Q: What does HSE06 (partly with r2SCAN force constants) + T-matrix and Boltzmann transport give for a substitutional Mn dopant in diamond-cubic germanium (neutral, 3 unpaired electrons) (remark: the same calculation in r2SCAN missed its lab check; leaves out scattering by the defect's spin or reorientation; from a small supercell, whose images affect the defect strongly)?
A: The defect concentration giving ΔκL/κL,0 = −10% at 300 K is 3.8e+18 cm^-3 and the defect concentration giving ΔκL/κL,0 = −50% at 300 K is 8e+19 cm^-3.

Q: What does r2SCAN + T-matrix and Boltzmann transport give for B on Se's site in zinc-blende ZnSe in F-43m (charge -1, 2 unpaired electrons, no free-carrier scattering) (remark: this method missed its lab check on dopants that give free carriers; the defect's scattering is probably a little low; leaves out scattering by the defect's spin or reorientation)?
A: The defect concentration giving ΔκL/κL,0 = −10% at 300 K is 3.4e+19 cm^-3 and the defect concentration giving ΔκL/κL,0 = −50% at 300 K is 5.3e+20 cm^-3.

Q: What does PBEsol (partly with r2SCAN force constants) + T-matrix and Boltzmann transport give for P substituting for Zn in zinc-blende ZnTe (charge +1, no free-carrier scattering) (remark: the same calculation in r2SCAN missed its lab check on dopants that give free carriers; the defect's scattering is probably a little low; from a small supercell, whose images affect the defect strongly)?
A: The defect concentration giving ΔκL/κL,0 = −10% at 300 K is 1.4e+18 cm^-3 and the defect concentration giving ΔκL/κL,0 = −50% at 300 K is 3.1e+19 cm^-3.

Q: What does PBEsol (partly with r2SCAN force constants) + T-matrix and Boltzmann transport give for Ru substituting for Al in zinc-blende aluminum phosphide in F-43m, no. 216 (charge +1, no free-carrier scattering) (remark: the same calculation in r2SCAN missed its lab check on dopants that give free carriers; the defect's scattering is probably a little low)?
A: The defect concentration giving ΔκL/κL,0 = −10% at 300 K is 5.9e+18 cm^-3 and the defect concentration giving ΔκL/κL,0 = −50% at 300 K is 1e+20 cm^-3.

Task: estimate the PBEsol (partly with r2SCAN force constants) + T-matrix and Boltzmann transport result for Ba on Ga's site in β-Ga2O3 in C2/m (tetrahedral Ga site, charge -1, no free-carrier scattering, averaged over directions) (remark: the same calculation in r2SCAN missed its lab check on dopants that give free carriers; the defect's scattering is probably a little low).
Answer: defect concentration giving ΔκL/κL,0 = −10% at 300 K 9.2e+18 cm^-3 and defect concentration giving ΔκL/κL,0 = −50% at 300 K 1.8e+20 cm^-3